1. LuYMg2Hg4 [P4/mmm]: DFT (r2SCAN) net magnetic moment 0.00 μB/atom
2. Ba3Nb6Si4O26 [P31m]: PBE0 net magnetic moment 0.00 μB/atom